DFT results

formula, symmetry, system, method, work function φ [eV]
AcS, Fm-3m, (100)-oriented surface, r²SCAN+rVV10, 1.8